Simulation summary

Calculations on As1 Sb1 Ti1 Zr1 (space group P-6m2) with DFT-r2SCAN yield an electron occupation of the 4d subshell per zirconium atom of 3.2, a centre of gravity of the occupied Zr 4d states with respect to the Fermi energy of -2.67 eV, an electron occupation of the 3d subshell per titanium atom of 3.0, a centre of gravity of the occupied Ti 3d states with respect to the Fermi energy of -2.17 eV, an electron occupation of the 5s subshell per antimony atom of 1.6 and a centre of gravity of the occupied Sb 5s states with respect to the Fermi energy of -9.77 eV.
Calculations on F6 Ga1 In1 Na2 (space group R3) with DFT-r2SCAN yield an electron occupation of the 4p subshell per gallium atom of 0.6, a band center ε_4p − E_VBM of occupied Ga states of -5.23 eV, an electron occupation of the 2p subshell per fluorine atom of 5.6 and a band center ε_2p − E_VBM of occupied F states of -3.90 eV.
With DFT-r2SCAN, we obtain for Pt2Cu3Au (space group P4/mmm) an electron occupation of the 5d subshell per platinum atom of 9.2, a centre of gravity of the occupied Pt 5d states with respect to the Fermi energy of -2.97 eV, an electron occupation of the 3d subshell per copper atom of 9.7, a centre of gravity of the occupied Cu 3d states with respect to the Fermi energy of -2.35 eV, an electron occupation of the 5d subshell per gold atom of 9.7 and a centre of gravity of the occupied Au 5d states with respect to the Fermi energy of -4.77 eV.
With DFT-r2SCAN, we obtain for Al2 Au2 La1 Zn1 (space group P-3m1) an electron occupation of the 3d subshell per zinc atom of 10, a centre of gravity of the occupied Zn 3d states with respect to the Fermi energy of -7.94 eV, an electron occupation of the 3p subshell per aluminum atom of 2.6 and a centre of gravity of the occupied Al 3p states with respect to the Fermi energy of -3.41 eV.